Computed values

H-covered Ru(0001) (1 ML, fcc sites), reaction Hf(NMe2)4 → Hf(NMe2)3* + NMe2* (Hf(NMe2)4 = tetrakis(dimethylamido)hafnium), 1.01 nm² supercell | RPBE//r2SCAN+rVV10 (remark: not checked against measurements) | reaction energy to the adsorbed products, relative to the separated reactants 2.39 eV
bare TiN(100) surface, reaction Ru(tmm)(CO)3 → Ru(tmm)(CO)2* + CO* (Ru(tmm)(CO)3 = tricarbonyl(trimethylenemethane)ruthenium) at a full inhibitor layer of 1-hexyne (bound by BuCCH → C6H9* + ½ H2; 5.6 per nm²), less one molecule per cell,, 1.78 nm² supercell | r2SCAN+rVV10 (remark: not checked against measurements; from a constrained structure, not a true saddle; the top may be a constrained point on the way into the layer) | apparent activation energy relative to the separated reactants -0.03 eV | ΔETS = ETS(with inhibitor) − ETS(without inhibitor), best site on each surface 0.74 eV
a-HfO2 slab with 6.7 surface OH per nm², tetraisopropoxohafnium adsorbed on a full inhibitor layer of (dimethylamino)trimethylsilane (bound by SiMe3(NMe2) + H* → SiC3H9* + C2H7N; 2.5 per nm²), less one molecule per cell,, 1.19 nm² supercell | transition-state theory on r2SCAN+rVV10 (remark: not checked against measurements; one patch of a glass that a learned potential made; with estimated vibrations) | activation energy of non-dissociative desorption at 250 °C (Arrhenius) 1.12 eV | log10(ν_des / s⁻¹) for desorption of the intact molecule at 250 °C 19.9 | base-10 logarithm of the rate constant for desorption of the intact molecule in s⁻¹ at 150 °C 6.5 | base-10 logarithm of the rate constant for desorption of the intact molecule in s⁻¹ at 250 °C 9.1 | base-10 logarithm of the rate constant for desorption of the intact molecule in s⁻¹ at 350 °C 10.8
a-Al2O3 slab with 7.2 surface OH per nm², reaction O-H* + MoO2Cl2 → O-MoO2Cl* + HCl at a full inhibitor layer of trimethoxy(phenyl)silane (bound by SiPh(OMe)3 + H* → SiC8H11O2* + CH4O; 1.8 per nm²), 1.11 nm² supercell | rev-vdW-DF2//r2SCAN+rVV10 (remark: not checked against measurements; one patch of a glass that a learned potential made; the slab has a lower form) | apparent activation energy relative to the separated reactants 0.32 eV | reaction barrier from the adsorbed state 0.85 eV | reaction energy to the adsorbed products, relative to the separated reactants 0.29 eV | energy of the separated products relative to the separated reactants -0.21 eV
W(110)-(2×1)-O (0.5 ML, threefold hollow sites), reaction MoCl5 → MoCl4* + Cl* at a full inhibitor layer of aniline (bound by aniline → C6H6N* + ½ H2; 3.5 per nm²), less one molecule per cell,, 1.70 nm² surface unit cell, gas-phase pressure of 10 Pa | transition-state theory on r2SCAN+rVV10 (remark: not checked against measurements; a structure isn't fully relaxed; an unconfirmed saddle; the product can fall back, so it assumes a further step that takes 1 s; with estimated vibrations) | log10 of the net rate per site in s⁻¹ at 250 °C, for this reaction in the absence of competing ones 0.9 | log10 of the net rate per site in s⁻¹ at 400 °C, for this reaction in the absence of competing ones 0.7 | log10 of the net rate per site in s⁻¹ at 550 °C, for this reaction in the absence of competing ones 0.5
a-SiO2 slab with 4.1 surface OH per nm², reaction OH* + Si(nBu)(OH)3 → C4H11O3Si* + H2O (Si(nBu)(OH)3 = butyltrihydroxysilane), 1.45 nm² surface unit cell, gas-phase pressure of 10 Pa | transition-state theory on optB88-vdW//r2SCAN+rVV10 (remark: r2SCAN+rVV10 missed its lab check on sticking probabilities; a higher saddle may lie on the way; one patch of a glass that a learned potential made; the adsorbed and transition states count from slightly different forms of the surface; the reference surface relaxed to a lower form; the slab has a lower form) | log10 of the net rate per site in s⁻¹ at 150 °C, for this reaction in the absence of competing ones -4.6 | log10 of the net rate per site in s⁻¹ at 250 °C, for this reaction in the absence of competing ones -3.1 | log10 of the net rate per site in s⁻¹ at 350 °C, for this reaction in the absence of competing ones -3.3 | log10 of the net rate per site in s⁻¹ at 450 °C, for this reaction in the absence of competing ones -3.4
bare Cu(111) surface, reaction HfCp(OMe)3 → Hf(C5H5)(OMe)2* + OMe* (HfCp(OMe)3 = (cyclopentadienyl)trimethoxohafnium) at a full inhibitor layer of acetic acid (bound by AcOH → C2H3O2* + ½ H2; 6.7 per nm²), 1.48 nm² surface unit cell, gas-phase pressure of 10 Pa | transition-state theory on optB88-vdW//r2SCAN+rVV10 (remark: not checked against measurements; an unconfirmed saddle; the inhibitors move aside, over an unknown barrier; with estimated vibrations) | Arrhenius activation energy referenced to the adsorbed state at 250 °C 2.10 eV | log10 of the rate constant from the adsorbed state in s⁻¹ at 250 °C -9.7 | log10(k_rev/s⁻¹) at 250 °C -2.4 | log10 of the reactive uptake coefficient at 250 °C -23.2
wurtzite-phase ZnO(0001) hydroxylated to a coverage of 5.6 bridge-bonded OH per nm², reaction O-[C3H9Si]* + MoO2Cl2 → O-MoOCl2(O[C3H9Si])* at a full inhibitor layer of (dimethylamino)trimethylsilane (bound by SiMe3(NMe2) + H* → SiC3H9* + C2H7N; 2.8 per nm²), 1.44 nm² surface unit cell, gas-phase pressure of 10 Pa | transition-state theory on r2SCAN+rVV10 (remark: not checked against measurements; from a constrained structure, not a true saddle; other bonds change too; the polar slab has an unscreened field; the top may be a constrained point on the way into the layer; with estimated vibrations) | Arrhenius activation energy referenced to the adsorbed state at 400 °C 0.92 eV | log10(ν / s⁻¹) of the reaction out of the adsorbed state at 400 °C 11.2 | log10 of the rate constant from the adsorbed state in s⁻¹ at 400 °C 4.3 | log10(k_rev/s⁻¹) at 400 °C -3.4 | log10 of the reactive uptake coefficient at 400 °C -11.1
amorphous MoO3 with 4.1 OH per nm² (a model of molybdenum's native oxide), reaction [C2H3O2]* + MoCl5 → Cl* + [C2H3O2]MoCl4* at a full inhibitor layer of acetic acid (bound by AcOH + OH* → C2H3O2* + H2O; 4.1 per nm²), less one molecule per cell,, 1.46 nm² cell | r2SCAN+rVV10 (remark: an unconfirmed saddle; one patch of a glass that a learned potential made; the reference layer relaxed to a lower form) | Bader charge of the reacting O atom at the transition state -1.25 e | Bader charge of the reacting Cl atom at the transition state -0.52 e
a-WO3 surface (4.1 OH nm⁻²) representing the native oxide of tungsten, reaction O-[C6H11]* + HfCl4 → O-HfCl3* + [C6H11]Cl at a full inhibitor layer of 3-hexyne (bound by hexyne + H* → C6H11*; 2.7 per nm²), less one molecule per cell,, 1.46 nm² surface unit cell, gas-phase pressure of 10 Pa | transition-state theory on optB88-vdW//r2SCAN+rVV10 (remark: not checked against measurements; from a constrained structure, not a true saddle; its electronic state is in doubt; one patch of a glass that a learned potential made; other bonds change too; with estimated vibrations) | log10 of the rate constant from the adsorbed state in s⁻¹ at 250 °C -13.3